Formula, Symmetry, Functional, Electric field gradient Vzz at Ba [×10²¹ V/m²], Electric field gradient asymmetry η at the barium nucleus, Magnitude of the Ba quadrupole coupling constant [MHz], Highest zero-field quadrupole resonance frequency of the Ba nuclei [MHz], Electric field gradient Vzz at Sr [×10²¹ V/m²], Electric field gradient asymmetry η at the strontium nucleus
orthorhombic BaSr₂ZnO₄, "Cmcm, #63", DFT (r2SCAN), -4.42, 0.09, 25.2, 12.6, 1.47, 0.22